Computed values

In₅P₃As₂ (C2, no. 5) by PET-OMat-S (machine-learned potential) => formation enthalpy -0.2 eV atom⁻¹
MgGeO₃ ilmenite, uniaxial strain ∥ [0001]: -0.5% by r2SCAN meta-GGA => hole eff. mass (directional harmonic avg.) 2.019 m_0, energy difference ΔE with respect to the unstrained lattice 0.284 meV atom⁻¹, stress along the uniaxial loading direction (positive for tension) -1.470 GPa